First-principles data

crystal; space group; functional; net magnetic moment μ [μB/atom]; experiment
Fe3Pt; P63/mmc; r2SCAN meta-GGA; 2.36; Fe3Pt (Cu3Au type, Pm-3m): saturation moment per atom 2.24 μB (0 K, ordered state)
Ti2NbCu; P4_2/mmc; r2SCAN+rVV10; 0.00; -
Tl2MnCr2O6; Pnma; r2SCAN+rVV10; 0.00; -
HgP2; P6_3mc; optB86b-vdW; 0.00; -